When caesium auride oxide (Cs3AuO) in R3c is calculated with r²SCAN+rVV10, the net magnetic moment μ is 0.00 μB per atom.

When Pb3CN2S2 in C2/m is calculated with r²SCAN+rVV10, the net magnetic moment μ is 0.00 μB per atom.

When PbIn4Ba6 in P4/mmm is calculated with r2SCAN meta-GGA, the net magnetic moment μ is 0.00 μB per atom.

When Cd2LiKAs2 in P-3m1 is calculated with r2SCAN meta-GGA, the net magnetic moment μ is 0.00 μB per atom.

When potassium trifluorostannate(II) (KSnF3) in Pnma is calculated with r²SCAN+rVV10, the net magnetic moment μ is 0.00 μB per atom.

When TiSb2O6 in P3 is calculated with r²SCAN+rVV10, the net magnetic moment μ is 0.00 μB per atom.

We ran r²SCAN+rVV10 on LiRbO in P21/m and found that its net magnetic moment μ is 0.00 μB per atom.

We ran r2SCAN meta-GGA on InPd in P6/mmm and found that its net magnetic moment μ is 0.00 μB per atom.